As measured, TeO2 (P41212) has a static permittivity of 23.44 (single crystal). With r2SCAN+D4, we obtain for β-TeO2 (Pbca) a static εr of 16.1.
With r2SCAN+rVV10, we obtain for Ba₂GeSe₄ (P2₁/m, No. 11) a static εr of 15.4.
Calculations on Li₂BeF₄ (R3̄, No. 148) with r2SCAN+rVV10 yield a static εr of 4.0.
In experiments on Si3N4 (P63/m), the static permittivity is 7.9 (ceramic, hot-pressed, at 10 GHz). Calculations on beta-Si₃N₄ with DFT-r2SCAN yield a static εr of 7.7.
With r2SCAN+rVV10, we obtain for WMoO₆ (R3, No. 146) a static εr of 27.6.
Calculations on BiPaO4 (Pmmn) with DFT-r2SCAN yield a static εr of 47.8.
Calculations on Ra2SrBr6 (I4/mmm) with r2SCAN+rVV10 yield a static εr of 7.3.
With r2SCAN+D4, we obtain for BiTeO3F (P21) a static εr of 27.6.